Simulation summary

* wurtzite SiC: r²SCAN+rVV10 formation energy from the elements -0.3 eV atom⁻¹; vs experimental value: SiC (phase not stated): formation enthalpy = -65.3 kJ/mol (298 K, marked uncertain)
* CuTaSe2 [P63mc]: r²SCAN formation energy from the elements -0.6 eV atom⁻¹
* Sc2MoO6 [P42/mnm]: HSE formation energy from the elements -2.9 eV atom⁻¹
* BaLaHOF2 [P4/nmm]: r²SCAN+rVV10 formation energy from the elements -3.3 eV atom⁻¹
* TlAgV2O12P2 [P-1]: HSE formation energy from the elements -1.9 eV atom⁻¹
* Ba6Bi5AuCl30 [P-1]: HSEsol formation energy from the elements -1.7 eV atom⁻¹
* ZnCuLaSrSi2 [P3m1]: r²SCAN formation energy from the elements -0.6 eV atom⁻¹
* SrMg3Be4Si8P16 [P-4]: LAK formation energy from the elements -0.4 eV atom⁻¹